Within r2SCAN+rVV10 with HSE06 band edges, vanadium replacing Bi in bismoclite (BiClO) is found to have a transition level above valence band (+2/+1) of 1.39 eV, a transition level below conduction band (+2/+1) of 2.19 eV, a transition level above valence band (+1/0) of 1.72 eV, a transition level below conduction band (+1/0) of 1.86 eV, a transition level above valence band (0/-1) of 3.20 eV and a transition level below conduction band (0/-1) of 0.38 eV.

Within r2SCAN+U, monoclinic iron indium titanium oxide FeIn₃Ti₂O₁₀ (101) (P2₁) (outermost layer O, subsurface 2 O) is found to have a surface energy of 1.0 J/m2.

Within r2SCAN with HSE06 band edges, a Li vacancy in tetragonal lithium thallium oxide Li₅TlO₄ (P4₂/nmc) (4d position, fractional coordinates 0.25, 0.25, 0.15) (remark: further charges may be stable) is found to have a zero phonon line (electron capture at charge 0) of 2.19 eV, a relaxation energy (electron capture at charge 0) of 1.17 eV, a mean phonon energy (electron capture at charge 0) of 57 meV, a lower bound on the Huang Rhys factor (electron capture at charge 0) of 20.7, a classical barrier to nonradiative capture (electron capture at charge 0) of 0.22 eV and an emission peak if radiative (electron capture at charge 0) of 1.02 eV.

The (20-1) surface of Nb4RhPt3 (C2/m) (ending in Nb over Pt, Nb and Rh) was studied in DFT (r2SCAN), where its work function equals 3.9 eV.

Within hybrid DFT (HSE06), orthorhombic F₃OW (100) (P2₁2₁2₁) (outermost layer F (out of OF), subsurface F, F, W, O (out of OF), OF, W, F, F, F, F, W, OF and OF, from the bulk band edges) is found to have an electron affinity of 6.9 eV.

Within hybrid DFT (HSE06), an interstitial Li atom in α-F₂HK is found to have a transition level above valence band (+1/0) of 9.18 eV and a transition level below conduction band (+1/0) of 0.22 eV.

Within r2SCAN with HSE06 band edges, Sb replacing Sn in orthorhombic aluminum tin oxide Al₄SnO₇ (Pmn2₁) (remark: further charges may be stable) is found to have a transition level above valence band (+1/0) of 3.09 eV, a transition level below conduction band (+1/0) of 1.58 eV, a transition level above valence band (0/-1) of 3.75 eV and a transition level below conduction band (0/-1) of 0.92 eV.

Within DFT (r2SCAN), the (10-10) surface of Zr5Ge3N (P63/mcm) (ending in Ge over Zr) is found to have an outer atoms move out from slab middle (Ge) of -0.02 Å.

Within hybrid DFT (HSE06), orthorhombic CdLi₂O₄Si (010) (Pmn2₁) (outermost layer Li₂O₂, subsurface O, from the bulk band edges) is found to have an electron affinity of 2.5 eV.

Within DFT (r2SCAN), a chemically disordered alloy of Ta₀.₅Mo₀.₅ (Im3̄m) is found to have a mean nearest neighbour distances (Ta–Ta) of 2.83 Å, a mean nearest neighbour distances (Ta–Mo) of 2.78 Å and a mean nearest neighbour distances (Mo–Mo) of 2.76 Å.

Within DD-RSH-CAM, Sr replacing Ag in monoclinic AgIrO₈S₂ (C2/m) (remark: further charges may be stable) is found to have a transition level above valence band (+1/0) of 3.63 eV and a transition level below conduction band (+1/0) of 2.24 eV.

Within hybrid DFT (HSE06), Se on Sb's site in SbAs3Se6 (P21/m) is found to have a transition level above valence band (+1/-1) of 0.20 eV and a transition level below conduction band (+1/-1) of 0.74 eV.